DFT results

Within PBE, monoclinic Ga3AlO6 (Cm, No. 8) is found to have a ΔH_f of -2.13 eV per atom. A sheet of Mo2SSe3 (+1% uniaxial strain in its plane, at right angles to a shortest lattice vector) was studied in PBE+rVV10L (remark: doubtful), where its electron affinity equals 3.83 eV.